First-principles data

r2SCAN meta-GGA run on amorphous InGaZnO4 of low density (4.75 g/cm³), H atom (neighbours Ga at 1.72 Å (which has 4 O), Zn at 1.73 Å (3 O); nearest O at 2.73 and 2.75 Å) at interstitial H (charge -1; as H on metal; nearest metals Ga at 1.7 Å, Zn at 1.7 Å, Zn at 3.4 Å, In at 3.6 Å and Zn at 3.6 Å) (remark: such values missed their lab check, which had only other elements; a learned potential made the glass; usually not the lowest form at this charge) finished: nuclear quadrupole coupling constant C_Q of ²H = 0.061 MHz, η_Q = 0.39
transition-state theory on r2SCAN+rVV10 run on OH-terminated amorphous SiO2 (4.1 OH nm⁻²), reaction [C6H4N3]* + HfCl4 → Cl* + [C6H4N3]HfCl3 at a full inhibitor layer of benzotriazole (bound by benzotriazole + OH* → C6H4N3* + H2O; 2.1 per nm²), less one molecule per cell,, 1.45 nm² supercell, gas pressure 10 Pa (remark: not checked against measurements; an unconfirmed saddle; one patch of a glass that a learned potential made; the reference layer relaxed to a lower form; the slab has a lower form; with estimated vibrations) finished: base-10 logarithm of the Arrhenius A factor for reaction from the adsorbed precursor state in s⁻¹ at 250 °C = 13.1, log k (base 10, k in s⁻¹) for the surface reaction from the adsorbed state at 250 °C = -3.6
r2SCAN+rVV10 run on amorphous Si3N4 with 4.3×10¹⁴ cm⁻² NH2 and 4.3×10¹⁴ cm⁻² NH, reaction N-H* + Mo(MeCp)(CO)2(NO) → N-Mo(CO)2(NO)* + MeCpH (Mo(MeCp)(CO)2(NO) = dicarbonyl(methylcyclopentadienyl)(nitrosyl)molybdenum) at a full inhibitor layer of acetic acid (bound by AcOH + NH2* → C2H3O2* + NH3; 4.3 per nm²), less one molecule per cell,, 1.16 nm² surface unit cell (remark: one patch of a glass that a learned potential made; the slab has a lower form) finished: net Bader charge of the reacting N atom at the TS = -1.71 e, net Bader charge of the reacting H atom at the TS = 0.32 e, net Bader charge of the reacting Mo atom at the TS = 1.71 e, net Bader charge of the reacting C atom at the TS = -0.16 e
HSE06 on r2SCAN+rVV10 geometries run on rutile polymorph of TiO2, (110) film strained 25% of the way to the lattice of RhO2, space group Ima2 (remark: not checked against measurements; its symmetry isn't settled) finished: computed E_gap = 3.4 eV
optB88-vdW//r2SCAN+rVV10 run on bare TiN(100), reaction [C5H4N]* + MoO2Cl2 → Cl* + [C5H4N]MoO2Cl* at a full inhibitor layer of pyridine (bound by pyridine → C5H4N* + ½ H2; 4.5 per nm²), 1.78 nm² cell (remark: not checked against measurements) finished: E(adsorbed products) − E(separated reactants) = 0.64 eV
RPBE ΔSCF on r2SCAN+rVV10 geometries run on Mo(110) surface with a 1/2 ML (2×1) oxygen overlayer in threefold sites, surface Mo atom (bonded to 2 O, H and 10 Mo; 1.1 Å below the adsorbate-free surface's top heavy atom) beside reacted GeH4 (split into GeH3 (on Mo) and H (on Mo)), surface coverage 0.89 nm⁻² (remark: its lab check passed, but had no case like this; other products may be lower) finished: Mo 3d5/2 binding energy (referenced to the Fermi level, calibrated to one measured line) = 228.25 eV, Mo 3d5/2 core-level shift with respect to the substrate line = 0.35 eV
r2SCAN meta-GGA run on polar orthorhombic HfO2 (space group Pca2₁), (111) film, biaxial strain ε = -2%, lowest-lying unconstrained +P to −P path found, 32 f.u. (remark: not checked against measurements) finished: activation barrier for ferroelectric switching = 29.5 meV per formula unit
PBEsol ΔSCF on r2SCAN+rVV10 geometries run on adsorbate-free Ru (0001) facet, O atom (bonded to 3 Ru of the surface) of the adsorbed product of the step RuO4 → RuO3* + O*, surface coverage 0.99 nm⁻² (remark: not checked against measurements; the product may have lower forms) finished: O 1s XPS chemical shift referenced to O bonded to Ru in the free RuO4 molecule after addition of the adsorbate-free surface's work function = -3.64 eV
LAK on r2SCAN geometries run on amorphous In-Ga-Zn oxide (In:Ga:Zn = 2:2:1), O atom (bonded to 2 Ga; to 1 In and 2 Ga without the defect; 3.38 Å from the defect) at interstitial H (charge -1; as a hydroxyl; nearest metals In at 2.6 Å, In at 2.8 Å, In at 2.9 Å, Ga at 3.0 Å and In at 3.1 Å) (remark: such values missed their lab check; a learned potential made the glass; the structure isn't a minimum in HSE06; metals trap two of the electrons, and in HSE06 such forms are almost never as stable as charge +1; includes a lasting rearrangement of the glass) finished: ¹⁷O quadrupolar coupling constant C_Q = -4.07 MHz
optB88-vdW//rev-vdW-DF2 run on CH3CNH* dissociation to CH2CNH* + H* at the (111) surface of rhodium (remark: the same calculation in rev-vdW-DF2 missed its lab check) finished: forward activation barrier from the adsorbed reactant = 0.89 eV
DFT (PBEsol) run on Mn solute at the Σ9 (114)[1-10] STGB in fcc Cu, occupying Cu lattice sites, 0.92 solutes per nm² (remark: a lower structure may exist) finished: moment on the Mn solute atom = 3.71 Bohr magnetons
DLPNO-CCSD(T)/CBS//B3LYP-D4 plus ωB97M-V/SMD solvation run on aqueous cleavage of the Si-Si bond of SiH2(OH)-SiH2PH2 (a cluster model of phosphorus-doped silicon) by OH⁻, with 3 extra explicit water molecules and 1 M etchant, via an associative route (remark: this method missed its lab check) finished: Gibbs free energy of activation ΔG‡ at 25 °C for the greatest climb from the reactants or any previously reached minimum = 60.6 kJ mol⁻¹, log10 of the reaction rate per bond in 1/s from the Eyring equation at 25 °C with 1 M etchant = 2.2